Simulation summary

At the r2SCAN level, BaIn$_{2}$(011) (space group Imma) (remark: on (011), N next to Ba, H to Ba and In) shows a barrier to splitting adsorbed NH3 in r2SCAN of 1.14 eV, a barrier to splitting gaseous NH3 in r2SCAN of 0.52 eV and a transition-state energy for splitting NH3 in r2SCAN of 0.523 eV.